[DFT (r2SCAN)] B2 Bi2 Rh6 Sn3 in P6̄2m: ε′(633 nm) = -0.46, ε″(633 nm) = 17
[r2SCAN+rVV10] Ag2 Br3 Rb1 in Cmcm: electron effective mass m* = 0.36 m0